Computed values

Compound  Space group  lab value  Method  Theoretical Eg^G₀W₀ [eV]
AgGaTe2  I-42d, No. 122  band gap = 1.31 eV (chalcopyrite, 300 K, direct)  G0W0@r2SCAN  1.42